First-principles data

Task: estimate the optB88-vdW result for ordered Sn0.5Si0.5C (space group P-4m2, No. 115).
Answer: polycrystalline transverse sound velocity 4.865 km/s and Debye temperature from elastic constants 674.6 K

Q: What does Stillinger-Weber (force field) give for the (11-20) surface plane of ordered Cd0.5Zn0.5Se (space group P3m1, No. 156) (8.4 Å thick film)?
A: The surface energy σ is 0.8 J/m^2.

Task: estimate the DFT-PBEsol result for the (010) surface plane of InAlPAs (space group Pm, No. 6) (18.4 Å thick film).
Answer: electron affinity χ 4.3 eV

Task: estimate the DFT-PBEsol result for the (010) surface plane of ZrTiNiSi3 (space group Amm2, No. 38) (3.7 Å thick film).
Answer: average nearest-neighbor distance ⟨dNN⟩ 2.399 Å, distance between the top and bottom atomic planes of the slab 2.992 Å and shortest nearest-neighbor distance 2.235 Å